DFT results

1. amorphous Ga-Zn oxide (Ga:Zn = 1:2), Zn atom (bonded to 4 O at 1.95 to 1.98 Å), defect-free, quenched sample 4: HSE06 on r²SCAN geometries (remark: such values missed their lab check; a learned potential made the glass; the sign means little, as η is near 1) nuclear quadrupole coupling constant C_Q of ⁶⁷Zn -10.8 MHz
2. hydroxylated α-cristobalite SiO2(101) with 4.9 single silanols per nm², reaction O-Co(MeCp)* + H2O → O-Co(OH)* + MeCpH (co-reactant's ligand exchange; following O-H* + Co(MeCp)2 → O-Co(MeCp)* + MeCpH; the grafted Co is bonded to one O and one OH of the surface), surface supercell of 1.63 nm²: HSE06-D3(BJ)//r²SCAN+rVV10 (remark: r2SCAN+rVV10 missed its lab check on barriers; a higher saddle may lie on the way; a spin crossing wasn't calculated; the reference surface relaxed to a lower form) barrier height referenced to the adsorbed state 0.82 eV, E_TS − E(separated reactants) 0.38 eV, backward barrier from the adsorbed products 0.80 eV, max(E_j − E_i) over all states i and later states j of the reaction path, including the desorbed state 1.12 eV
3. Ni2Al3 intermetallic (space group P-3m1), Sc diffusion by exchange with a vacancy, starting from an Sc_Ni–V_Ni pair, whose minimum-energy arrangement puts Sc on the Al sublattice: PBEsol on r²SCAN geometries (remark: not checked against measurements; may not be converged with the cell's size; the host rearranges differently round the pair and the lone vacancy) vacancy–solute binding energy, positive for attraction 1.48 eV
4. non-crystalline GeO2, one He atom, at one cell's bottleneck, in a ring of 7 Ge and 7 O atoms, centred 1.95 Å from the nearest atom of the undisturbed glass, closest contact He to O 2.32 Å: r²SCAN+rVV10 (remark: a learned potential made the glass) length of the diffusive jump over the energy barrier 4.4 Å, largest shift in position of a glass atom from before to after the hop 0.2 Å, single-hop migration barrier from the shallower site (coarser settings) 0.08 eV, energy barrier for that single jump from its lower-energy side at coarser settings 0.46 eV